Computed values

compound & case & theory & remark & result \\
\hline
Cl on O's site in amorphous In-Zn oxide (In:Zn = 1:2) & at an O site originally bonded to Zn at 1.87 Å, Zn at 1.89 Å, In at 2.13 Å & DFT-HSE06 & a learned potential made the glass; not checked against measurements; one site in one model; in a larger cell the conduction band may take its electrons; includes a lasting rearrangement of the glass & transition level (+/−) below E_c -1.01 eV \\
F_O in a-InGaZnO4 & O site, original bond lengths 1.91 Å (Zn) and 2.16, 2.16, 2.29 Å (In) & DFT-HSE06 & a learned potential made the glass; not checked against measurements; one site in one model; includes a lasting rearrangement of the glass & transition level (+/−) below E_c -1.06 eV \\
one Cl atom replacing one O atom in amorphous Ga-Zn oxide (Ga:Zn atomic ratio 1:1) & O site originally coordinated by two Ga at 1.83 and 1.88 Å and one Zn at 1.99 Å & DFT-HSE06 & a learned potential made the glass; not checked against measurements; one site in one model; includes a lasting rearrangement of the glass & transition level (+/−) below E_c -0.05 eV \\
F on O's site in amorphous In-Ga-Zn oxide (In:Ga:Zn = 10:1:1) & at an O site originally bonded to In at 2.15 Å, In at 2.15 Å, In at 2.21 Å, In at 2.21 Å & HISS & a learned potential made the glass; not checked against measurements; one site in one model & transition level (+/−) below E_c -1.73 eV \\
one Cl atom replacing one O atom in amorphous In-Ga oxide (In:Ga atomic ratio 1:1) & oxygen position formerly bound to one gallium (1.83 Å) and two indium atoms (2.11, 2.16 Å) & DFT-HSE06 & a learned potential made the glass; not checked against measurements; one site in one model & transition level (+/−) below E_c -0.93 eV \\
F on O's site in amorphous In-Ga-Zn oxide (In:Ga:Zn = 2:3:1) & at an O site originally bonded to Ga at 1.84 Å, Ga at 1.87 Å, In at 2.07 Å & DFT-r2SCAN & a learned potential made the glass; not checked against measurements; one site in one model; in a larger cell the conduction band may take its electrons; includes a lasting rearrangement of the glass & transition level (+/−) below E_c -0.76 eV \\
O interstitial in an amorphous In-Ga mixed oxide (In:Ga = 2:1 by moles of metal) & at a site where it rests at charge 0 as a peroxide ion, with O bonded to Ga at 2.03 Å, In at 2.17 Å, In at 2.58 Å, and O bonded to Ga at 2.13 Å, In at 2.23 Å & HISS & a learned potential made the glass; not checked against measurements, and a related check on crystals missed; one site in one model & transition level (0/2−) below E_c 0.81 eV; transition level (0/2−) above E_v 2.59 eV \\
one N atom replacing one O atom in amorphous In-Ga oxide (In:Ga atomic ratio 3:1) & O site originally coordinated by two Ga at 1.81 and 1.99 Å and one In at 2.10 Å & HSE06 (relaxed in HSE06) & a learned potential made the glass; not checked against measurements, and a related check on crystals missed; one site in one model; includes a lasting rearrangement of the glass & acceptor level (0/−) below E_c 0.77 eV; transition level (+/−) above E_v 2.01 eV; acceptor level (0/−) above E_v 1.62 eV \\